Calculated properties

crystal & symmetry & system & method & remark & result \\
\hline
HfCpCl adsorbed on Hf/N-terminated HfN(100) & - & - & r2SCAN+rVV10//rev-vdW-DF2 & the same calculation in rev-vdW-DF2 missed its lab check & formation energy ΔE_f with respect to solid hafnium and gaseous CH4, HCl and H2 2.18 eV \\
monolayer of ZrSe2 atop a polar Al2Se3 monolayer isostructural with α-In2Se3 & - & commensurate 1×1 on 1×1 cell with the polar layer strained, its dipole moment away from ZrSe2, contact on its octahedrally coordinated side & HSE06 on r2SCAN+rVV10 geometries & not checked against measurements & computed band-gap energy 1.18 eV \\
amorphous In-Ga-Zn oxide (In:Ga:Zn = 2:3:1) & - & O atom (bonded to 2 In and 1 Ga; 3.50 Å from the defect) at interstitial H (charge +1; as a hydroxyl; nearest metals Ga at 2.4 Å, Ga at 2.5 Å, Ga at 3.2 Å, Ga at 3.2 Å and In at 3.5 Å) & HSE06 on r2SCAN geometries & such values missed their lab check; a learned potential made the glass; includes a lasting rearrangement of the glass & ¹⁷O quadrupolar coupling constant C_Q 5.91 MHz \\
amorphous In-Ga-Zn oxide (In:Ga:Zn = 5:1:6) & - & O atom (bonded to 1 In, 1 Ga and 1 Zn; 3.04 Å from the defect) at interstitial H (charge +1; as a hydroxyl; nearest metals Zn at 2.4 Å, Ga at 2.6 Å, Zn at 2.6 Å, Zn at 2.7 Å and In at 2.8 Å) & LAK on r2SCAN geometries & such values missed their lab check; a learned potential made the glass & ¹⁷O quadrupolar coupling constant C_Q 4.60 MHz \\
fluorinated ZnO(0001) (wurtzite) with a bridging-F coverage of 5.6 nm⁻² & - & etch step *ZnF + HCl(g) → *ZnF-Cl + H (on 1 F), where Cl is shared with Zn (HCl splitting its H-Cl bond), Zn site with starting neighbours O 1.93 Å, O 1.93 Å, O 1.94 Å, F 2.07 Å, cell area 1.08 nm² & r2SCAN+rVV10 & the polar slab has an unscreened field & vacuum-aligned HOMO level of the starting slab -6.82 eV; vacuum-referenced lowest unoccupied eigenvalue of the slab prior to the step -5.23 eV; shift in the cell's outward dipole moment in the adsorbed-product state, referenced to the surface before the step -0.07 e Å \\
amorphous LaAlO3 & - & reaction Al-O + HF → Al-F + H-O of one molecule with one Al-O bond, at one 1.79 Å bond picked as typical, with the attacked Al bonded to 4 O, and the leaving O to 2 Al and 1 La at angles of 93° and 126° to the bond & PBE0-D3(BJ) on r2SCAN+rVV10 geometries & a learned potential made the glass; the molecule falls apart with no barrier; the attacked bond doesn't fully break & computed product-state energy gap of the cell at the Gamma point 5.99 eV \\
monoclinic ZrO2 & - & Ge-Nb pair (Ge_{Zr}–Nb_{Zr}), charge 0, spin 1/2, about C1 symmetry, nucleus: O with 3 Zr at 2.10 to 2.22 Å, 2.42 Å from the atom with the most spin & HSE06 hybrid DFT & this charge is never the stable one & l = 1 component of the spin population in the atom's PAW sphere 0.044 electrons \\
LaSi2 & I4_1/amd & randomly distributed Si vacancies, c = 6.2/100 per lattice site, or 9% relative to Si sites only & DFT (PBEsol) & from only one cell & root-mean-square displacement of atoms from their ideal lattice positions 0.07 Å; maximum principal strain relative to the perfect crystal at equal volume, in any cell, ±2 percentage points 1.9 % \\
amorphous InGaZn4O7 with an amorphous HfO2 overlayer & - & Hf atom (bonded to 5 O at 1.96 to 2.32 Å and 1 N at 2.31 Å; bonded to the added N; 0.5 Å into the amorphous HfO2 from the interface) at an O vacancy with added N (charge +2; spin moment 1 μB; 0.6 Å into the amorphous HfO2 from the interface) in a stack & HSE06 ΔSCF & atoms' shifts narrowly missed their lab check; one small model of the interface; the mean of any spin-split line; includes a wider rearrangement of the stack; the frozen core made Hf's shifts 21% too large in test molecules & ΔBE (Hf 4f, same atom, with defect minus without) -0.10 eV \\
Sc in place of Ga at the 180° domain wall on (11-20) in wurtzite GaN & - & the armchair inversion boundary, charge 0, one defect per 114 Å² of wall & HSE06 on r2SCAN+rVV10 geometries & not checked against measurements & defect binding energy at the domain wall, where positive values favour binding 0.107 eV; magnitude of ΔE between the domains on either side of the wall 0.000 eV \\
bilayer of BiTeCl (Te-Bi-Cl from the bottom) in AbC CbA stacking & - & sites labeled bottom to top, uppercase for anions and lowercase for cations & HSE06-D3(BJ) on r2SCAN+rVV10 geometries & not checked against measurements; sensitive to the layer spacing, which this method didn't relax & energy difference relative to the AbC AcB stacking configuration 133.04 meV per unit cell \\
SiH2I2(ads) → SiHI2(ads) + H(ads) on Me-amd-precovered (1.9 nm⁻²) Ni/Si-terminated NiSi(111) & - & 1.54 nm² cell, Me-amd: N,N'-dimethylacetamidinate & harmonic transition-state theory on r2SCAN+rVV10//rev-vdW-DF2 & the same calculation in rev-vdW-DF2 missed its lab check on clean surfaces' barriers; a pose with a barely broken bond is lower; an adsorbed state may be short-lived; it may split as it lands; the layer rearranges into a higher form than its reference, and a lower one may exist; the search may have missed a lower arrangement of the layer; getting through the layer probably has a higher barrier; only an estimate, as no saddle converged & 200 °C forward rate constant, log10(k/s⁻¹) 12.8; 300 °C forward rate constant, log10(k/s⁻¹) 12.8; 400 °C forward rate constant, log10(k/s⁻¹) 12.8 \\